Q: What does r²SCAN give for YIrSn2 in Cmcm, No. 63?
A: The ρλ along the worst axis is 26.8 ×10⁻¹⁶ Ω m².